{"formula": "C14H14FNO2", "sg": "P-1", "xc": "HSE06", "calculated direct band gap [eV]": 5.19, "calculated band gap with SOC [eV]": 5.13}
{"formula": "CdIrRbH6", "sg": "P312", "xc": "r2SCAN", "energy separation between the two highest valence bands [eV]": 0.00}
{"formula": "Mg4NF5", "sg": "C2/m", "xc": "r2SCAN", "average net Bader charge per Mg atom [e]": 1.76, "average net Bader charge per N atom [e]": -2.41, "average net Bader charge per F atom [e]": -0.92}
{"formula": "Sr2SnVO6", "sg": "P21/c", "xc": "r2SCAN+U", "pressure coefficient of the band gap dE_g/dP [meV/GPa]": -8.0, "calculated derivative of the band gap with respect to ln V [eV]": 1.37, "calculated volume deformation potential of the minimum direct band gap [eV]": 1.48, "d(log moment)/d(log volume)": 0.43, "bulk modulus of elasticity [GPa]": 172}
{"formula": "Th2YB6C3", "sg": "P6/mmm", "xc": "r2SCAN", "per-atom electron population of the occupied Y(4d) states": 2.0, "mean energy of the filled yttrium 4d states measured from the Fermi level [eV]": -3.71, "per-atom electron population of the occupied Th(6d) states": 2.2, "mean energy of the filled thorium 6d states measured from the Fermi level [eV]": -4.16, "per-atom electron population of the occupied Th(5f) states": 0.6, "mean energy of the filled thorium 5f states measured from the Fermi level [eV]": -2.10}
{"formula": "HgCdCl2", "sg": "R-3m", "xc": "r2SCAN+rVV10 shifted to the HSE06 gap", "refractive index perpendicular to the c axis at 589 nm": 2.31, "refractive index for 589 nm light polarised parallel to the c-axis": 2.10}
{"formula": "PtSrBaGe", "sg": "R3m", "xc": "r2SCAN+rVV10", "optical absorption per unit volume of a small spherical particle in water between 400 and 700 nm [μm²/μm³]": 36, "optical absorption per unit volume of a small spherical particle in water between 700 and 1350 nm [μm²/μm³]": 8.3}
{"formula": "Ca3AgO", "sg": "Pm-3m", "xc": "r2SCAN", "bulk modulus B0 [GPa]": 53}
{"formula": "SrMo6Se4S4", "sg": "P1", "xc": "r2SCAN", "electric field gradient Vzz at Sr [×10²¹ V/m²]": -5.91, "Sr quadrupolar asymmetry parameter ηQ": 0.22, "absolute value of the nuclear quadrupole coupling constant of strontium [MHz]": 43.6, "highest nuclear quadrupole resonance frequency of strontium [MHz]": 7.24}
{"formula": "SnIr5Y2Si2", "sg": "P4/mbm", "xc": "r2SCAN", "optical absorption per unit volume of a small spherical particle in water between 400 and 700 nm [μm²/μm³]": 17, "optical absorption per unit volume of a small spherical particle in water between 700 and 1350 nm [μm²/μm³]": 3.5}
{"formula": "AuBi2F12", "sg": "P-1", "xc": "r2SCAN+rVV10 shifted to the HSE06 gap", "long-wavelength refractive index": 1.81, "optical dielectric constant": 3.27, "refractive index at 589 nm": 2.03, "zero-frequency electronic birefringence Δn(0)": 0.124, "Δn at 589 nm": 0.298, "direct absorption edge (α = 1 μm⁻¹) [eV]": 2.25}
{"formula": "BaPdSeO6", "sg": "P312", "xc": "r2SCAN", "energy separation between the two highest valence bands [eV]": 0.25}
{"formula": "Tb7FeI12", "sg": "R-3", "xc": "r2SCAN+rVV10 shifted to the HSE06 gap", "remark": "4f levels left out", "calculated optical absorption onset relative to Eg [eV]": 0.18, "direct absorption edge (α = 10 μm⁻¹) [eV]": 2.32, "linear absorption coefficient (direct transitions, 589 nm) [per μm]": 5.1, "photovoltaic efficiency limit of a 0.5 μm film from direct optical transitions [%]": 9.0}
{"formula": "Pb7Sr2O16", "sg": "R-3", "xc": "r2SCAN", "energy separation between the two highest valence bands [eV]": 0.00}
{"formula": "MoFrCl6", "sg": "C2/c", "xc": "r2SCAN+U+rVV10", "dNN(Mo–Cl) [Å]": 2.34, "dNN(Fr–Cl) [Å]": 3.57}
{"formula": "CeLi3P2", "sg": "P-3m1", "xc": "r2SCAN", "calculated energy band gap [eV]": 0.0}